Computed values

Calculations on V_O near the a-HfO₂/a-In₃GaZn₂O₈ interface (site with 1 Hf, 2 In and 1 Zn neighbors in amorphous In₃GaZn₂O₈, 1.6 Å away from interface 2) with DFT-HSE06 (remark: one site in one model; one charge is only metastable; the glass itself may hold the carrier; includes a wider rearrangement of the stack; a lower structure may be missing; this method missed its lab check) yield a thermodynamic transition level ε(+2/0) relative to the valence band maximum of amorphous In₃GaZn₂O₈ of 3.04 eV, an EC − Et (+2/0, a-In₃GaZn₂O₈) of -0.78 eV, a thermodynamic transition level ε(+2/0) relative to the valence band maximum of amorphous HfO₂ of 3.07 eV and an EC − Et (+2/0, a-HfO₂) of 2.48 eV.

With DFT-r2SCAN, we obtain for V_O near the a-Al₂O₃/a-In₃GaZn₂O₈ interface (distance to interface 2 = 2.1 Å, in a-Al₂O₃, Al coordination number 2) (remark: one site in one model; one charge is only metastable; the same calculation in HSE06 missed its lab check) a thermodynamic transition level ε(+1/0) relative to the valence band maximum of amorphous In₃GaZn₂O₈ of 1.66 eV.